1. CoB2 (P6/mmm, hexagonal): GGA-PBE D_calc 6.08 g/cc, crystal binding energy relative to isolated atoms 5.83 eV per atom, density of states at the Fermi energy 0.42 per eV per atom
2. GaBaGeH (P3m1, trigonal): r²SCAN D_calc 5.47 g/cc, energy above the lowest-energy combination of other phases -32 meV per atom, crystal binding energy relative to isolated atoms 3.39 eV per atom